MgMnSnF6 (P312)
functional: r2SCAN+U shifted to the HSE06 gap
onset of direct absorption at 1 per μm: 5.18 eV
calculated onset above band gap: 0.67 eV
onset of direct absorption at 10 per μm: 5.49 eV
direct absorption at 589 nm: 0.00 per μm
efficiency of an ideal solar cell 0.5 μm thick by direct absorption: 0.0 %

Ba3Ge6O9N4 (P3)
functional: r2SCAN shifted to the HSE06 gap
onset of direct absorption at 1 per μm: 5.29 eV
calculated onset above band gap: 0.53 eV
onset of direct absorption at 10 per μm: 5.84 eV
direct absorption at 589 nm: 0.00 per μm
efficiency of an ideal solar cell 0.5 μm thick by direct absorption: 0.0 %

KNa2GdI6 (C2)
functional: r2SCAN+rVV10 shifted to the HSE06 gap
onset of direct absorption at 1 per μm: 4.39 eV
calculated onset above band gap: 0.26 eV
onset of direct absorption at 10 per μm: 5.33 eV
direct absorption at 589 nm: 0.00 per μm
efficiency of an ideal solar cell 0.5 μm thick by direct absorption: 0.0 %

ZnMo2O7 (P21)
functional: r2SCAN shifted to the HSE06 gap
onset of direct absorption at 1 per μm: 4.89 eV
calculated onset above band gap: 0.04 eV
onset of direct absorption at 10 per μm: 5.11 eV
direct absorption at 589 nm: 0.00 per μm
efficiency of an ideal solar cell 0.5 μm thick by direct absorption: 0.0 %

magnesium metagermanate (Pmma)
functional: r2SCAN shifted to the HSE06 gap
onset of direct absorption at 1 per μm: 4.61 eV
calculated onset above band gap: 0.66 eV
onset of direct absorption at 10 per μm: 5.64 eV
direct absorption at 589 nm: 0.00 per μm
efficiency of an ideal solar cell 0.5 μm thick by direct absorption: 0.0 %

GdAlO3 perovskite (Pnma)
functional: r2SCAN shifted to the HSE06 gap
onset of direct absorption at 1 per μm: 6.87 eV
calculated onset above band gap: 0.03 eV
onset of direct absorption at 10 per μm: 6.93 eV
direct absorption at 589 nm: 0.00 per μm
efficiency of an ideal solar cell 0.5 μm thick by direct absorption: 0.0 %

C7H8MnN4O3 (P-1)
functional: r2SCAN+rVV10 shifted to the HSE06 gap
onset of direct absorption at 1 per μm: 3.33 eV
calculated onset above band gap: 0.09 eV
onset of direct absorption at 10 per μm: 3.67 eV
direct absorption at 589 nm: 0.00 per μm
efficiency of an ideal solar cell 0.5 μm thick by direct absorption: 2.1 %

KTlF3 (P-1)
functional: r2SCAN shifted to the HSE06 gap
onset of direct absorption at 1 per μm: 4.21 eV
calculated onset above band gap: 0.41 eV
onset of direct absorption at 10 per μm: 4.22 eV
direct absorption at 589 nm: 0.00 per μm
efficiency of an ideal solar cell 0.5 μm thick by direct absorption: 0.0 %

K3ScIn2O6 (C2/m)
functional: r2SCAN shifted to the HSE06 gap
onset of direct absorption at 1 per μm: 4.58 eV
calculated onset above band gap: 0.35 eV
onset of direct absorption at 10 per μm: 5.09 eV
direct absorption at 589 nm: 0.00 per μm
efficiency of an ideal solar cell 0.5 μm thick by direct absorption: 0.0 %

Tl2CoBr4 (P21/m)
functional: r2SCAN+U+rVV10 shifted to the HSE06 gap
onset of direct absorption at 1 per μm: 3.78 eV
calculated onset above band gap: 0.19 eV
onset of direct absorption at 10 per μm: 4.62 eV
direct absorption at 589 nm: 0.00 per μm
efficiency of an ideal solar cell 0.5 μm thick by direct absorption: 0.3 %

Y2BeAlBO7 (P21)
functional: r2SCAN shifted to the HSE06 gap
onset of direct absorption at 1 per μm: 6.94 eV
calculated onset above band gap: 0.08 eV
onset of direct absorption at 10 per μm: 7.56 eV
direct absorption at 589 nm: 0.00 per μm
efficiency of an ideal solar cell 0.5 μm thick by direct absorption: 0.0 %

Ca10AlTi8NbSi10O50 (P-1)
functional: r2SCAN shifted to the HSE06 gap
onset of direct absorption at 1 per μm: 4.79 eV
calculated onset above band gap: 0.20 eV
onset of direct absorption at 10 per μm: 4.99 eV
direct absorption at 589 nm: 0.00 per μm
efficiency of an ideal solar cell 0.5 μm thick by direct absorption: 0.0 %

NdVO3 (P-1)
functional: r2SCAN+U shifted to the HSE06 gap
remark: 4f levels left out
onset of direct absorption at 1 per μm: 2.87 eV
calculated onset above band gap: 0.09 eV
onset of direct absorption at 10 per μm: 2.98 eV
direct absorption at 589 nm: 0.00 per μm
efficiency of an ideal solar cell 0.5 μm thick by direct absorption: 5.1 %

C10H8CdClN3S (P-1)
functional: r2SCAN+rVV10 shifted to the HSE06 gap
onset of direct absorption at 1 per μm: 3.61 eV
calculated onset above band gap: 0.12 eV
onset of direct absorption at 10 per μm: 3.98 eV
direct absorption at 589 nm: 0.00 per μm
efficiency of an ideal solar cell 0.5 μm thick by direct absorption: 0.8 %

K3DyY2O6 (C2/m)
functional: r2SCAN shifted to the HSE06 gap
remark: 4f levels left out
onset of direct absorption at 1 per μm: 5.82 eV
calculated onset above band gap: 0.23 eV
onset of direct absorption at 10 per μm: 5.96 eV
direct absorption at 589 nm: 0.00 per μm
efficiency of an ideal solar cell 0.5 μm thick by direct absorption: 0.0 %

Cs2MgZnCl6 (R-3m)
functional: r2SCAN+rVV10 shifted to the HSE06 gap
onset of direct absorption at 1 per μm: 5.28 eV
calculated onset above band gap: 0.29 eV
onset of direct absorption at 10 per μm: 6.55 eV
direct absorption at 589 nm: 0.00 per μm
efficiency of an ideal solar cell 0.5 μm thick by direct absorption: 0.0 %

C4HN5 (P21/c)
functional: r2SCAN+rVV10 shifted to the HSE06 gap
onset of direct absorption at 1 per μm: 5.20 eV
calculated onset above band gap: 0.10 eV
onset of direct absorption at 10 per μm: 5.31 eV
direct absorption at 589 nm: 0.00 per μm
efficiency of an ideal solar cell 0.5 μm thick by direct absorption: 0.0 %

Be(BH4)2 (C2/c)
functional: r2SCAN+rVV10 shifted to the HSE06 gap
onset of direct absorption at 1 per μm: 7.98 eV
calculated onset above band gap: 0.24 eV
onset of direct absorption at 10 per μm: 8.11 eV
direct absorption at 589 nm: 0.00 per μm
efficiency of an ideal solar cell 0.5 μm thick by direct absorption: 0.0 %

RaSrTa2O7 (Immm)
functional: r2SCAN shifted to the HSE06 gap
onset of direct absorption at 1 per μm: 4.78 eV
calculated onset above band gap: 1.05 eV
onset of direct absorption at 10 per μm: 5.01 eV
direct absorption at 589 nm: 0.00 per μm
efficiency of an ideal solar cell 0.5 μm thick by direct absorption: 0.0 %

CrTiTaO6 (P42nm)
functional: r2SCAN+U shifted to the HSE06 gap
onset of direct absorption at 1 per μm: 3.79 eV
calculated onset above band gap: 0.22 eV
onset of direct absorption at 10 per μm: 4.04 eV
direct absorption at 589 nm: 0.00 per μm
efficiency of an ideal solar cell 0.5 μm thick by direct absorption: 0.3 %

Mg2TiSiN4 (Pmn21)
functional: r2SCAN shifted to the HSE06 gap
onset of direct absorption at 1 per μm: 4.55 eV
calculated onset above band gap: 0.54 eV
onset of direct absorption at 10 per μm: 4.97 eV
direct absorption at 589 nm: 0.00 per μm
efficiency of an ideal solar cell 0.5 μm thick by direct absorption: 0.0 %

Rb3TaS4 (Pnma)
functional: r2SCAN+rVV10 shifted to the HSE06 gap
onset of direct absorption at 1 per μm: 4.00 eV
calculated onset above band gap: 0.16 eV
onset of direct absorption at 10 per μm: 4.12 eV
direct absorption at 589 nm: 0.00 per μm
efficiency of an ideal solar cell 0.5 μm thick by direct absorption: 0.0 %

LaMnSbO6 (P312)
functional: r2SCAN+U shifted to the HSE06 gap
onset of direct absorption at 1 per μm: 4.37 eV
calculated onset above band gap: 0.09 eV
onset of direct absorption at 10 per μm: 4.49 eV
direct absorption at 589 nm: 0.00 per μm
efficiency of an ideal solar cell 0.5 μm thick by direct absorption: 0.0 %

Sr2ZnO2BrCl (I4mm)
functional: r2SCAN shifted to the HSE06 gap
onset of direct absorption at 1 per μm: 5.16 eV
calculated onset above band gap: 1.91 eV
onset of direct absorption at 10 per μm: 5.83 eV
direct absorption at 589 nm: 0.00 per μm
efficiency of an ideal solar cell 0.5 μm thick by direct absorption: 0.0 %

K3YIn2O6 (C2/m)
functional: r2SCAN shifted to the HSE06 gap
onset of direct absorption at 1 per μm: 4.36 eV
calculated onset above band gap: 0.29 eV
onset of direct absorption at 10 per μm: 4.97 eV
direct absorption at 589 nm: 0.00 per μm
efficiency of an ideal solar cell 0.5 μm thick by direct absorption: 0.0 %

NiPdF6 (R-3)
functional: r2SCAN+U shifted to the HSE06 gap
onset of direct absorption at 1 per μm: 3.57 eV
calculated onset above band gap: 0.21 eV
onset of direct absorption at 10 per μm: 3.75 eV
direct absorption at 589 nm: 0.00 per μm
efficiency of an ideal solar cell 0.5 μm thick by direct absorption: 1.0 %

Tl2Mn3F8 (C2/m)
functional: r2SCAN+U shifted to the HSE06 gap
onset of direct absorption at 1 per μm: 4.63 eV
calculated onset above band gap: 0.38 eV
onset of direct absorption at 10 per μm: 6.13 eV
direct absorption at 589 nm: 0.00 per μm
efficiency of an ideal solar cell 0.5 μm thick by direct absorption: 0.0 %

CH4AgClN2S (Pbca)
functional: r2SCAN+rVV10 shifted to the HSE06 gap
onset of direct absorption at 1 per μm: 4.04 eV
calculated onset above band gap: 0.08 eV
onset of direct absorption at 10 per μm: 4.35 eV
direct absorption at 589 nm: 0.00 per μm
efficiency of an ideal solar cell 0.5 μm thick by direct absorption: 0.0 %

Pr2ScRhO6 (P21/c)
functional: r2SCAN shifted to the HSE06 gap
remark: 4f levels left out
onset of direct absorption at 1 per μm: 3.85 eV
calculated onset above band gap: 0.24 eV
onset of direct absorption at 10 per μm: 4.37 eV
direct absorption at 589 nm: 0.00 per μm
efficiency of an ideal solar cell 0.5 μm thick by direct absorption: 0.2 %

NaAgGaCl5 (C2/c)
functional: r2SCAN+rVV10 shifted to the HSE06 gap
onset of direct absorption at 1 per μm: 4.74 eV
calculated onset above band gap: 0.14 eV
onset of direct absorption at 10 per μm: 5.53 eV
direct absorption at 589 nm: 0.00 per μm
efficiency of an ideal solar cell 0.5 μm thick by direct absorption: 0.0 %

CoPO3F·3H2O (P-1)
functional: r2SCAN+U+rVV10 shifted to the HSE06 gap
onset of direct absorption at 1 per μm: 5.77 eV
calculated onset above band gap: 1.11 eV
onset of direct absorption at 10 per μm: 7.16 eV
direct absorption at 589 nm: 0.00 per μm
efficiency of an ideal solar cell 0.5 μm thick by direct absorption: 0.0 %

strontium zirconium trioxide (R-3c)
functional: r2SCAN shifted to the HSE06 gap
onset of direct absorption at 1 per μm: 5.52 eV
calculated onset above band gap: 0.27 eV
onset of direct absorption at 10 per μm: 5.82 eV
direct absorption at 589 nm: 0.00 per μm
efficiency of an ideal solar cell 0.5 μm thick by direct absorption: 0.0 %